DFT results

tetragonal MgPZr in P4/nmm, no. 129; r²SCAN; mean Bader charge (Mg) 1.58 e; mean Bader charge (Zr) 0.60 e; mean Bader charge (P) -2.18 e
trigonal RaSb$_{2}$Sr$_{2}$ in P$\bar{3}$m1, no. 164; r²SCAN+rVV10; electron mass (in the ab plane) 0.61 m_e; electron mass (along c) 0.70 m_e
tetragonal Ga$_{4}$Rh$_{5}$Sn in P4/mmm, no. 123; r²SCAN; electrons per atom (filled shells, Sn 5s) 1.2; band centre from the Fermi level (filled shells, Sn 5s) -8.79 eV; electrons per atom (filled shells, Sn 5p) 2.5; band centre from the Fermi level (filled shells, Sn 5p) -4.96 eV
orthorhombic BeKMnS$_{3}$ in Cmcm, no. 63; r²SCAN; electron density of states mass 5.8 m_e; effective density of conduction states at 300 K 3.5e+20 per cm³; distance to the next conduction band of its spin 0.00 eV; hole mass 1.4 m_e; hole density of states mass 4.9 m_e; effective density of valence states at 300 K 2.7e+20 per cm³
monoclinic Au$_{5}$Zn$_{2}$ in C2/c, no. 15; r²SCAN; interband ε2 (3 eV) 6.8; interband ε2 (5 eV) 4.6
Hf6Fe16Si7 in Fm-3m; r²SCAN; theoretical band gap with spin-orbit coupling 0.00 eV
orthorhombic CH$_{7}$NO in Pbca, no. 61; r²SCAN+rVV10; electrons per atom (filled shells, N 2p) 4.3; band centre from the valence band top (filled shells, N 2p) -3.93 eV
monoclinic CaZn$_{2}$Br$_{6}$·6H$_{2}$O in C2/m, no. 12; r²SCAN+rVV10; nearest neighbours (O–H) 0.97 Å; nearest neighbours (Ca–O) 2.34 Å; nearest neighbours (H–Br) 2.35 Å; nearest neighbours (Zn–Br) 2.36 Å
trigonal F$_{6}$KNaRh in P312, no. 149; HSE; theoretical least direct gap 2.42 eV
monoclinic B$_{18}$H$_{16}$S$_{2}$ in P2$_{1}$/c, no. 14; r²SCAN+rVV10 shifted to the HSE06 gap; onset of direct absorption at 1 per μm 5.08 eV; theoretical onset above band gap 0.02 eV; onset of direct absorption at 10 per μm 5.18 eV; direct absorption at 589 nm 0.00 per μm; efficiency of an ideal solar cell 0.5 μm thick by direct absorption 0.0 %
C16H28CuN4O14 in P-1; r²SCAN+rVV10; mean Bader charge (N) -1.26 e; mean Bader charge (H) 0.42 e; mean Bader charge (Cu) 1.24 e; mean Bader charge (C) 0.61 e; mean Bader charge (O) -1.27 e
monoclinic Te$_{4}$Zr$_{3}$ in C2/m, no. 12; r²SCAN+rVV10; interband ε2 (0.5 eV) 34; interband ε2 (0.75 eV) 38; interband ε2 (1 eV) 21; interband ε2 (1.25 eV) 11; interband ε2 (1.5 eV) 7.7; interband ε2 (2 eV) 7.1
monoclinic Pt$_{3}$SiSr in C2/m, no. 12; r²SCAN; colour CIELAB (L*) 78; colour CIELAB (a*) 0.00; colour CIELAB (b*) 5; colour CIELAB (C*) 5
tetragonal NbSiY in P4/nmm, no. 129; r²SCAN; magnetisation 0.13 T; spin polarisation at Fermi level 31 %
KCoSnO4 in P2/m; r²SCAN; r2SCAN gap without the coupling 1.98 eV
trigonal AlBr$_{6}$NaTl$_{2}$ in P$\bar{3}$m1, no. 164; r²SCAN+SOC; r2SCAN gap with the coupling 3.69 eV